Computed values

With r2SCAN+rVV10, we obtain for C14H9LaN2O10 (space group P-1, No. 2) an elastic constant (C11) of 26.0 GPa, an elastic constant (C12) of 25.8 GPa, an elastic constant (C13) of 27.7 GPa, an elastic constant (C22) of 89.4 GPa, an elastic constant (C23) of 37.2 GPa and an elastic constant (C33) of 93.8 GPa. Calculations on SnNTe (space group P21/c) with r2SCAN+rVV10 yield an elastic constant (C11) of 11.9 GPa, an elastic constant (C12) of 0.3 GPa, an elastic constant (C13) of 2.4 GPa, an elastic constant (C22) of 52.2 GPa, an elastic constant (C23) of 27.5 GPa and an elastic constant (C33) of 48.4 GPa. With r2SCAN, we obtain for Ga1 Pd4 Sn1 Zn2 (space group P4/mmm, No. 123) an elastic constant (C11) of 215 GPa, an elastic constant (C12) of 99.6 GPa, an elastic constant (C13) of 145 GPa, an elastic constant (C33) of 165 GPa, an elastic constant (C44) of 65.1 GPa and an elastic constant (C66) of 16.9 GPa. Calculations on C1 Ca1 Fe2 Si1 (space group Cmcm, No. 63) with r2SCAN yield an elastic constant (C44) of 58.0 GPa, an elastic constant (C55) of 107 GPa and an elastic constant (C66) of 78.1 GPa.